Compound  System  Method  Remark  Vibrational frequency in the harmonic approximation [1/cm]  Fundamental frequency in the Morse oscillator model [1/cm]  Harmonic vibrational frequency upon H-to-D isotopic substitution [1/cm]
α-cristobalite SiO2(101) surface with 4.9 single silanol groups per nm²  band of the O-H stretch of OH bonded to Si (the higher in wavenumber of 2 such; one mode per cell) at the reacting site after the step O-SiMe3* + Al2Me6 → O-Al2Me5* + SiMe4 (earlier: SiMe3(NMe2) binds at O-H and loses NMe2 as HNMe2), in-plane cell area of 1.6 nm²  r2SCAN+rVV10  such values missed their lab check in r2SCAN+rVV10; the product may have lower forms  3844  3658  2799